r2SCAN+rVV10 gives CaGeCl4 (C2/m) an atomic volume of 26.5 Å³/atom.
mBEEF gives VW2Mo5 (I4/mmm) an atomic volume of 15.1 Å³/atom.
PBEsol gives Ti2Se3 (R-3c) ((0001) in-plane biaxial strain of +1%) a theoretical band gap of 0.00 eV.
r²SCAN gives Hf3TaC4 (I4/mmm) an a of 4.591 Å, a lattice parameter c of 9.169 Å, a mass per unit volume of 13.14 g/cm^3 and a mean nearest-neighbor separation of 2.279 Å.
MACE-MPA-0 (machine-learned potential) predicts that PdAuSn4 (P4/mmm) has a lowest zone-center optical phonon frequency (negative if imaginary) of 49.55 1/cm.
SevenNet-l3i5 (machine-learned potential) gives In3Ga2N4As (R3m) (remark: without LO-TO splitting) an ω_max(Γ) of 582 1/cm.
GAM gives LiAgIn2S4 (I-4) a theoretical smallest valence-to-conduction band gap at the same k-point of 1.684 eV.
r²SCAN gives SiGe (P-6m2) ((0001) in-plane biaxial strain of -0.5%) an out-of-plane strain ε⊥ for the (0001) orientation of 0.129 %.
r2SCAN+SOC gives Cu2Si (P4/nmm) an atomic volume of 12.7 Å³/atom.
r2SCAN-L predicts that CaIrAl4Si2 (P4/mmm) has a heat of formation of -0.56 eV/atom.
r2SCAN+rVV10 gives ZnMg3SeTe3 (Pmm2) an atomic volume of 30.2 Å³/atom.
PBEsol gives Al4N2PSb (Pm) (remark: doubtful) a dimensionless electron–phonon coupling λel-ph of 0.751 and a conduction-electron mean free path at 300 K of 8.255 nm.
r²SCAN gives Ga4CO4 (I-4) (under uniaxial strain of +1% in the [110] direction) a theoretical band gap of 2.56 eV.
r²SCAN gives Y2Hf2Ru3Ir (I4mm) a heat of formation of -0.73 eV/atom.
r²SCAN predicts that Fe3Pt2Pd (P4/mmm) has an atomic volume of 13.8 Å³/atom.
PBEsol+SOC gives InSc (P4/mmm) an average DOS within approximately ±0.2 eV of the Fermi level of 0.983 states/eV per atom.
HSE06 predicts that AlB2-type ZrB2 (P6/mmm) (under uniaxial strain of -0.8% in the [1-100] direction) (remark: without LO-TO splitting) has an ω_max(Γ) of 826 1/cm.
LDA predicts that Sr4HfPbO8 (P2/m) (+6.75% shear strain between [001] and [010]) has an energy difference ΔE with respect to the unstrained lattice of 13.79 meV/atom and a shear stress τ of 4.457 GPa.
r²SCAN predicts that BaAl2As2 (R-3m) (on the lattice of BaGa2As2) has a mean nearest-neighbor separation of 2.684 Å and a mean bond length between the Al site and its 4 nearest neighbours of 2.550 Å.
r²SCAN gives Hf2VMo2 (R-3m) a theoretical band gap of 0.00 eV.
PBEsol predicts that TaTi3 (I4/mmm) has an atomic volume of 16.9 Å³/atom.
r²SCAN predicts that CaLa2Au (R-3m) has a mass per unit volume of 5.726 g/cm^3, a mean nearest-neighbor separation of 3.296 Å, an a of 4.056 Å, a lattice parameter c of 31.45 Å and a mean bond length between the Au site and its 6 nearest neighbours of 3.049 Å.
PBEsol gives CaGeTe2 (Pm) (remark: doubtful) an electron effective mass of 0.22 m₀.
PBEsol predicts that Ca2ScAgO4 (P4/mmm) has an atomic volume of 15.8 Å³/atom.